Computed values

Q: What does PET-OMAD-S+D3(BJ) (machine-learned potential) give for GaAl₂N₃ [P3m1] (ε_biax = -1% in the (0001) plane)?
A: The energy relative to the unstrained structure is 3.103 meV/atom and the average of the two in-plane principal stresses (tension taken as positive) is -4.766 GPa.